Simulation summary

At the ωB97M-V//ωB97X-D3(BJ) level, the reaction H₂NO⁺(g) → HNO(g) + H⁺(g) (remark: not checked against measurements) shows a dissociation energy at 0 K of 7.05 eV.

At the ωB97X-D3(BJ) level, the gas-phase reaction Hf(CH3)2Cp2 + cyclo[NHSiH2NHSiH2] → Hf(NHSiH2NHSiH2(cyclo[CHCHCHCHCH]))(CH3)2Cp (second reactant: a molecular model of a silazane ring of two Si; surface modeled: silicon nitride) (remark: a structure keeps a stray imaginary mode) shows a Si-N distance (reacting bond in the second reactant) of 1.73 Å, a Si-N Mayer bond order (reacting bond in the second reactant) of 1.05 and a Hirshfeld charge on the Si at the reaction site in the second reactant of 0.42 e.

At the HSE06 ΔSCF on r2SCAN+rVV10 geometries level, a C atom (in C6H10; bonded to 2 C, and to Si of the surface; one of 2 alike) of reacted 3-hexyne (inserted into a surface Si-Si bond) on (2×1)-reconstructed Si(100) surface with each dimer atom capped by one H (coverage 0.85 per nm²) (remark: other products may be lower) shows a core-level C 1s binding energy (from the vacuum level of the adsorbate-free surface, calibrated to one measured line) of 288.50 eV.

At the PBE0-D3(BJ)//ωB97X-D3(BJ) level, the reactant complex of the gas-phase reaction Hf(CH3O)3Cp + Si(OH)(CH3)(OSiH3)2 → Hf(OSi(CH3)(OSiH3)2)(CH3O)2Cp + CH3OH (singlet; second reactant: a molecular model of a silanol beside a methyl; surface modeled: a low-k organosilicate) (remark: not checked against measurements) shows an enthalpy at 298 K relative to the separated reactants of -52.2 kJ/mol.

According to B2GP-PLYP-D3(BJ)//ωB97X-D3(BJ), gaseous ZrMeF (name: fluoro(methyl)zirconium) (remark: not checked against measurements; a ground state's spin is unsure; spin-contaminated) has a vertical electron affinity of 0.72 eV and an adiabatic electron affinity of 0.80 eV.

At the r²SCAN level, an O atom (bonded to 1 In, 2 Ga and 2 Zn; 3.04 Å from the defect) at interstitial H (charge -1; as H on metal; nearest metals Zn at 1.7 Å, Ga at 1.9 Å, In at 3.0 Å, In at 3.3 Å and Zn at 3.4 Å) in InGaZnO₄ in the amorphous state (remark: not checked against measurements; a learned potential made the glass; usually not the lowest form at this charge; without the cell's charged background, about 0.2 eV higher per unit of positive charge; with the core hole its sign may differ) shows an initial-state O 1s binding-energy shift (relative to its element's mean in the defect-free film) of -0.25 eV and an initial-state O 1s binding-energy shift (relative to the same atom without the defect) of -0.15 eV.

According to PBEsol on rescaled r2SCAN geometries, a free-standing 1.16 nm thick (100) film of Ir (space group Fm-3m) (6 atomic layers, with 6.7 H atoms/nm² adsorbed in an ordered layer on the top face) (remark: not checked against measurements) has an adsorption energy per H atom (against ½ H2, negative if bound, without zero-point energy) of -0.84 eV.

According to harmonic transition-state theory on optB88-vdW//rev-vdW-DF2, the reaction RuF5* + Si(CH3)3* → RuF4* + SiF(CH3)3* on Ru(0001) (remark: the same calculation in rev-vdW-DF2 missed its lab check on barriers; further bonds break past the saddle) has a log10 of the backward rate constant in s⁻¹ (300 °C, per site at unit coverages) of -0.4.

At the transition-state theory on optB88-vdW//r2SCAN+rVV10 level, the reaction [C5H7O2]* + MoF6 → F* + [C5H7O2]MoF5* at a full inhibitor layer of acetylacetone (enol) (bound by Hacac → C5H7O2* + ½ H2; 3.4 per nm²) on bare TiN(100) (1.78 nm² cell, gas at 10 Pa) (remark: not checked against measurements; each molecule is taken to wait as the bound ion; from a constrained structure, not a true saddle; its electronic state is in doubt; the adsorbed precursor is ionized, so this holds only at about one per cell; with estimated vibrations) shows a log10 of the rate constant of the reaction from the adsorbed state in s⁻¹ (400 °C) of -11.9.

At the rev-vdW-DF2 level, the dissociation of adsorbed CH₂CHO into adsorbed CHCHO and H on W(110) shows a C-H distance in the transition state (breaking bond) of 1.53 Å, a magnitude of the transition state's imaginary frequency (rigid slab) of 1082 cm-1, a net Bader charge on the adsorbate in the transition state of -1.29 e and a zero-point correction to the forward barrier of -0.12 eV.

According to r2SCAN ΔSCF on r2SCAN+rVV10 geometries, a C atom (in CH3In; bonded to 3 H and In) of reacted InMe3 (split into CH3In (on Ga and N), CH3 (on N) and CH3 (on Ga)) on clean GaN(101̄0) surface (coverage 1.01 per nm²) (remark: its lab check passed, but had no case like this; other products may be lower) has a core-level C 1s binding energy (from the vacuum level of the adsorbate-free surface, calibrated to one measured line) of 288.94 eV.

At the PBE0-D3(BJ)//ωB97X-D3(BJ) level, the gas-phase dissociative ionization e⁻ + SiH3(NsBu2) → SiH3 + NsBu2⁺ (rearranged) + 2 e⁻ (remark: not checked against measurements) shows a thermochemical threshold energy at 0 K of 8.04 eV.

At the HISS level, a La dopant on a Hf site (LaHf) in m-hafnium oxide (net spin 2 μB at charge +1 and 1 μB at charge 0) (remark: the same atoms are lower as another defect; the host itself traps this carrier about as well; this method missed its lab check) shows a transition level above valence band (+1/0) of 0.75 eV and a transition level below conduction band (+1/0) of 5.83 eV.

According to PBEsol on HSE06 geometries, a Nb dopant on a Si site (NbSi) in quartz (silica) (space group P3₂21) (charge 0, spin 1/2, about C2 symmetry, nucleus: O with 1 Si at 1.61 Å and 1 Nb at 1.89 Å, 1.89 Å from the atom with the most spin, mean of 2 alike) has an isotropic ¹⁷O hyperfine coupling a of 3.24 MHz, an axial ¹⁷O hyperfine coupling b (A∥ = a + 2b) of -7.23 MHz, a quadrupole coupling eQVzz/h of ¹⁷O of -2.85 MHz and a net spin on the atom (in its Voronoi cell) of 0.061 electrons.

According to ωB97M-V//PBE0-D3(BJ), the gas-phase reaction SnH3(vinyl) → SnH4 + C2H2 (remark: not checked against measurements) has a reaction enthalpy at 298 K of 152.5 kJ/mol, a Gibbs energy of reaction at 298 K and 1 bar of 118 kJ/mol, a Gibbs energy of reaction at 500 K and 1 bar of 94 kJ/mol and a Gibbs energy of reaction at 700 K and 1 bar of 70 kJ/mol.

According to ωB97X-D3(BJ), gaseous AlH2(OSiMe3) (name: dihydrido(trimethylsiloxo)aluminium) has a Al-H distance (center to ligand) of 1.580 Å, a Al-O distance of 1.682 Å, a H-Al-H angle of 123 degrees, a smallest H-Al-O angle of 118 degrees and a largest H-Al-O angle of 119 degrees.

According to HSE06 + a hydrogenic model with r2SCAN's band mass, a Mg dopant on an In site (MgIn) in zinc blende indium arsenide (space group F4̄3m) (remark: spin-orbit coupling matters here, and is left out; this method missed its lab check) has a transition level above valence band (0/-1) of 0.02 eV and a transition level below conduction band (0/-1) of 0.40 eV.

According to r2SCAN-D4/SMD//B3LYP-D4, Ge–Ge bond rupture on H₂O attack in aqueous medium (germanium represented by the cluster Ge(GeH₃)₂F–GeH₃) (3 further explicit waters, in pure water, direct path with no adduct) (remark: this method missed its lab check) has a Gibbs energy of the reactant complex relative to the separated reactants (25 °C) of 18.9 kJ/mol, a Gibbs energy of the transition state relative to the separated reactants (Ge-O forms, Ge-Ge breaks and H transfer, 25 °C) of 146.2 kJ/mol and a Gibbs energy of the product complex relative to the separated reactants (25 °C) of 15.4 kJ/mol.

According to r2SCAN+rVV10 on rev-vdW-DF2 geometries, an ordered monolayer of the thiol C8H18S (R-SH → RS* + H*, R = octyl, H* on a surface anion) on pristine (001) facet of monoclinic-phase WO₃ (remark: not checked against measurements; a small difference, which magnifies errors; at one density or more, protons moved, so the layer isn't quite the equation's product) has a reaction energy per added molecule (on going from 1.84 to 3.69 per nm², negative if favourable) of -1.6 eV.

At the PBEsol + Boltzmann transport with electron-phonon scattering level, B2 ScZn (space group Pm-3m) (remark: the same calculation in r2SCAN missed its lab check on Hall coefficients for a constant mean free path; may not be converged) shows an ordinary weak-field Hall coefficient at 295 K (negative if electron-like) of 0.048 ×10⁻¹⁰ m³/C.

At the CCSD(T)//ωB97X-D3(BJ) level, gaseous NbO(OMe) (name: methoxooxoniobium) (remark: not checked against measurements) shows a vertical ionization energy of 7.10 eV, an adiabatic ionization energy of 6.88 eV and a vertical electron affinity of 0.99 eV.

According to r2SCAN+rVV10, a shorted capacitor of polar (Pca21) Hf0.5Zr0.5O2 (001) between W(110) electrodes (8 cation planes thick, ordered alloy, bcc W strained to fit the film, abrupt single-domain model, polarization counted from cubic fluorite, with Y in place of all the outermost cations and 1/2 O removed for each outermost cation at its top interface, polarized toward the top interface, planes counted from the interface that the polarization points away from) (remark: not checked against measurements) has a mean cation Bader charge in cation plane 1 of 2.43 e, a mean cation Bader charge in cation plane 2 of 2.67 e, a mean cation Bader charge in cation plane 3 of 2.67 e, a mean cation Bader charge in cation plane 4 of 2.67 e, a mean cation Bader charge in cation plane 5 of 2.67 e and a mean cation Bader charge in cation plane 6 of 2.67 e.

According to HSE06 on r2SCAN+rVV10 geometries, Y-doped brookite TiO₂ (2 Y on Ti sites and 1 oxygen vacancy per 16 f.u.) (lowest arrangement found, stress-free) (remark: the same calculation in r2SCAN+rVV10 missed its lab check; the rutile cell is partly reconstructed; the rutile cell can't hold a distortion that may lower it; the brookite cell is partly reconstructed; these methods wrongly put other TiO2 phases below rutile; the brookite cell's phonons weren't tested) has an energy relative to the rutile phase of -63.1 meV per formula unit.

According to GGA-PBEsol, carbon impurity at the CSL Σ5 (210)[001] symmetric tilt boundary in fcc copper (one solute atom per 0.86 nm²) (remark: the same calculation in r2SCAN missed its lab check) has a segregation energy from an interstitial site in bulk Cu (negative if bound) (most stable site) of -0.87 eV.

According to optB88-vdW//rev-vdW-DF2, Ru(PF3) adsorbed on Ru/Si-terminated CsCl-type RuSi(110) (remark: the same calculation in rev-vdW-DF2 missed its lab check) has a formation energy (against Ru(s), HF(g), PH3(g) and H2(g)) of -1.44 eV.

At the PBEsol on rescaled r2SCAN geometries (VASP) level, Bi substituting for Si at an intrinsic stacking fault (ISF) on (111) in cubic silicon carbide (space group F4̄3m) (charge +1) (remark: not checked against measurements; uncertain by about 0.01 eV from the potential step across the fault) shows a segregation energy (on the site nearest the fault plane, negative if bound, from the side of the polar fault on which the guest's energy is lower) of 0.124 eV and a segregation energy (on the lowest site near the fault, negative if bound, from the side of the polar fault on which the guest's energy is lower) of 0.067 eV.

At the r2SCAN+rVV10//rev-vdW-DF2 level, the reaction Ni(dmap)2(g) + 6 SiH2Cl2(g) → NiSi2(s) + 2 CH3N(CH3)CH2C(CH3)O(g) + 4 SiHCl3(g) + 5 H2(g) (dmap: 1-dimethylamino-2-propoxide) (remark: this method missed its lab check, putting depositions too far uphill) shows an electronic reaction energy of -0.20 eV, a reaction free energy with each gas at 1 bar (200 °C) of -3.27 eV, a reaction free energy with each gas at 1 bar (300 °C) of -3.81 eV and a reaction free energy with each gas at 1 bar (400 °C) of -4.35 eV.

At the CCSD(T)//ωB97X-D3(BJ) level, the gas-phase ion-pair formation e⁻ + SiMe2(NEtMe) → SiMe(NEtMe)⁺ + CH3⁻ + e⁻ (remark: not checked against measurements) shows a thermochemical threshold energy at 0 K of 9.45 eV.

At the HISS level, near-interface N vacancy in Si₃N₄/Si(001) (2.3 Å into the amorphous Si3N4 from interface 2, at a site bonded to 3 Si, Fermi level at the VBM of Si, against N2 molecules) (remark: one site in one model; probably a metastable form; not checked against measurements) shows a formation energy (charge 0) of 4.39 eV.

At the transition-state theory on r2SCAN+rVV10 level, the reaction B-O + HF → B-F + H-O of one molecule with one B-O bond in BSG dielectric containing four boron atoms per 15 silicon atoms (represented by Si₃₀B₈O₇₂) (at one 1.36 Å bond picked as typical, with the attacked B bonded to 3 O, and the leaving O to 1 B and 1 Si at an angle of 143° to the bond) (remark: not checked against measurements; the glass is a bond-switching model; no tunnelling or back reaction) shows a log10 of the prefactor in s⁻¹ (including the zero-point term, 900 °C) of 12.1.

At the r²SCAN level, wurtzite-structure AlN containing 25 at.% zinc and 25 at.% silicon relative to total cations (stress-free, one quasi-random Al24Zn12Si12N48 cell, single domain) (remark: not checked against measurements) shows an elastic constant C11 of 374 GPa, an elastic constant C12 of 133 GPa, an elastic constant C13 of 105 GPa, an elastic constant C33 of 395 GPa and an elastic constant C44 of 107 GPa.

According to harmonic transition-state theory on RPBE//rev-vdW-DF2, *MoCl₄ → *MoCl₃ + *Cl on Mo(110) predosed with hydrogen to 5.3 atoms nm⁻² (1.12 nm² cell) (remark: the barrier may be too low, as DFT didn't follow the whole path; may be too fast, as any rise to the separated fragments isn't counted) has a log10 of the reaction probability per collision from the gas (300 °C, if the layer doesn't block it) of 0.0.